Calculated properties

According to a mean-field microkinetic model on rev-vdW-DF2 (worse than guessing on published processes), a three-step thermal ALD cycle Cu(dmap)2 → O$_{2}$ → NH$_{3}$ depositing Cu on Cu(111) (doses: 10 Pa for 2 s then 100 Pa for 10 s then 100 Pa for 10 s, with 5 s purges, dmap: 1-dimethylamino-2-propoxide) (remark: this model missed its lab check; deposition by the precursor itself is probably false at low temperatures; the precursor already loosens a ligand as it lands; the model has no sink for the precursor's carbon, so any that stays limits growth; saturation is unsure, as dense layers rebuild the surface; unlimited, CVD-like growth from an endless supply of gas) has a net growth per cycle (GPC) of Cu at 200 °C of 14000 atoms/nm², a net growth per cycle (GPC) of Cu at 300 °C of 130000 atoms/nm² and a net growth per cycle (GPC) of Cu at 400 °C of 120000 atoms/nm².